Calculations on rhombohedral CaCoO₂ (space group No. 166) with r2SCAN+U yield a formation enthalpy of -2.22 eV per atom.

With r2SCAN+rVV10, we obtain for hexagonal WMoTe₄ (space group No. 187) a calculated density of 8.48 g/cm³, an energy relative to competing phases of 16 meV/atom and an energy of cohesion of 4.23 eV per atom.

With rev-vdW-DF2, we obtain for matlockite-type strontium fluorobromide (space group No. 129) a volume of 21.6 A^3/atom.

With r2SCAN+U, we obtain for monoclinic Ca₃Mn₂O₅ (space group No. 12) a volume of 12.6 A^3/atom.

With HSE06, we obtain for Li5AgAs2 (space group P-6m2) a computed E_gap of 0.06 eV.

With PBEsol+DMFT at 600 K, we obtain for orthorhombic NaRuO₃ (space group No. 52) (double counting: following, kelvin: 600) a minimum of the magnetic-ion character at the VBM and at the CBM (DMFT, 0 if gapless or if the gap is set by a wide band) of 0.0 %.

Calculations on tetragonal Th₂Au₂In (space group No. 127) with r2SCAN yield a calculated density of 12.58 g/cm³, an energy relative to competing phases of -18 meV/atom, an energy of cohesion of 4.95 eV per atom and a Fermi-level density of states of 0.71 per eV per atom.

With r2SCAN+rVV10, we obtain for SbSiI6Cl (space group P-3) a formation enthalpy of -0.50 eV per atom.

Calculations on BaCa(CO3)2 (space group R-3m) with HSE06 yield a formation enthalpy of -2.33 eV per atom.

With r2SCAN, we obtain for MnNi3CuZn (space group C2) a net magnetization of 0.88 μB per atom.

With HSE06, we obtain for rhombohedral NaLaO₂ (sodium lanthanum oxide) (space group No. 166) a computed E_gap of 5.46 eV.

With r2SCAN+rVV10, we obtain for tetragonal CaNi₂Ge₂ (space group No. 139) a net magnetization of 0.00 μB per atom.

Calculations on CsAg3Tl2P2 (space group R-3m) with r2SCAN+rVV10 yield a net magnetization of 0.00 μB per atom.

With PBE, we obtain for LiMgAuSn (space group F-43m) a formation enthalpy of -0.38 eV per atom.

With r2SCAN, we obtain for monoclinic Mn₂Fe₂SiP (space group No. 11) (remark: the magnetic order is undecided) a highest magnetic moment on any atom of 3.27 Bohr magnetons, a net magnetization of 1.48 T, an absolute spin polarisation at the Fermi level of 44 % and a FM stabilisation energy against the most favourable competing order of 2 meV per magnetic atom.

Calculations on Gd3Si2H4 (space group Cmmm) with r2SCAN yield a volume of 14.5 A^3/atom.